Simulation summary

DFT-LDA predicts that rutile TiO2 with 1 Ge for Ti in 8 formula units ((110) film clamped to the lattice of SnO2, space group P1, the ideal rutile cell's axes a ≤ b) (remark: not checked against measurements; for one orientation of the dopants; the cell is polar, so this may be a frozen ferroelectric's response; undoped rutile TiO2 comes out much too soft; includes local shifts around the defects) has an ionic polarization from formal charges of 27.8 μC/cm².

DFT-LDA predicts that rutile TiO2 with 1 Hf for Ti in 8 formula units ((110) film clamped to the lattice of RuO2, space group P1, the ideal rutile cell's axes a ≤ b) (remark: not checked against measurements; functionals disagree on how polar it is; for one orientation of the dopants; the cell is polar, so this may be a frozen ferroelectric's response; undoped rutile TiO2 comes out much too soft; includes local shifts around the defects) has an ionic polarization from formal charges of 2.3 μC/cm².

GGA-PBEsol gives perovskite-type SrTiO₃ in which barium replaces 4 of the strontium atoms in 8 formula units (one quasi-random cell, (001) film at -2% biaxial strain, space group P42mc, pseudocubic axes a ≤ b) (remark: not checked against measurements; for one orientation of the dopants; the cell is polar, so this may be a frozen ferroelectric's response; omits the quantum motion that keeps real SrTiO3 non-polar; includes local shifts around the defects) an ionic polarization from formal charges of 27.3 μC/cm².

r2SCAN+rVV10 gives anatase TiO2 with 1 Er for Ti and 1 F for O in 8 formula units (lowest arrangement found, stress-free, space group Cmm2, the ideal anatase cell's axes a ≤ b) (remark: not checked against measurements; functionals disagree on whether it's polar; the cell is polar, so this may be a frozen ferroelectric's response; includes local shifts around the defects) an ionic polarization from formal charges of 4.7 μC/cm².